Compound & Space group & Method & Elastic stiffness constant C44 [GPa] & ν_VRH & Longitudinal wave velocity of the polycrystalline aggregate [km s⁻¹] & Speed of sound (shear waves, polycrystal) [km s⁻¹] & Debye temperature from elastic constants [K] \\
\hline
BaCa2AlO4F & I4/mcm & SevenNet-0 (machine-learned potential) & 52.80 & 0.251 & 6.248 & 3.601 & 495.9 \\